Calculated properties

r2SCAN meta-GGA gives MnCo6As4 in P-6m2 a nearest neighbours (Co–As) of 2.26 Å and a nearest neighbours (Mn–As) of 2.77 Å.